formula & case & functional & remark & result \\
\hline
an N vacancy near the interface of SiO2 on GaN(1-100) & 3.3 Å into the GaN from interface 1, at a site bonded to 4 Ga & HSE06 & one site in one model; this method missed its lab check; includes rebonding & vertical charge transition level above the GaN VBM (charge 0 → -1) 3.94 eV; reorganization energy in the final charge state, q = 0 → -1 0.88 eV; vertical charge transition level above the GaN VBM (charge -1 → 0) 1.40 eV; reorganization energy in the final charge state, q = -1 → 0 1.66 eV; ΔQ between the relaxed geometries of charge states 0 and -1 9.0 amu^½ Å \\
V_N near the Si$_{3}$N$_{4}$/GaN(1$\bar{1}$00) interface & at a depth of 3.5 Å in amorphous Si$_{3}$N$_{4}$ from interface 2, 3-fold coordinated by Si & HSE06 & one site in one model; a metastable level; the defect moves or rebonds away from this site; this method missed its lab check; includes rebonding & vertical charge transition level above the GaN VBM (charge 0 → -1) 4.00 eV; reorganization energy in the final charge state, q = 0 → -1 1.21 eV; vertical charge transition level above the GaN VBM (charge -1 → 0) 1.02 eV; reorganization energy in the final charge state, q = -1 → 0 1.77 eV; ΔQ between the relaxed geometries of charge states 0 and -1 7.6 amu^½ Å \\
a Ga vacancy near the interface of pseudomorphic Al0.25Ga0.75N on GaN(0001) & 4.2 Å into the GaN from interface 2, the N face, (000-1), of GaN against Al0.25Ga0.75N, at a site bonded to 4 N & HSE06 & one site in one model; a metastable level; the defect moves or rebonds away from this site; a broken-symmetry spin state; this method missed its lab check; includes rebonding & vertical charge transition level above the GaN VBM (charge +2 → +1) 2.00 eV; reorganization energy in the final charge state, q = +2 → +1 1.05 eV; ΔQ between the relaxed geometries of charge states +2 and +1 12.0 amu^½ Å \\